First-principles data

We ran rVV10 on trigonal Mo$_{2}$NbSe$_{8}$W (P3m1) and found that its bulk modulus K is 49 GPa.
When tetragonal CaPd$_{2}$Pt (P4/mmm) is calculated with PBEsol, the bulk modulus K is 135 GPa.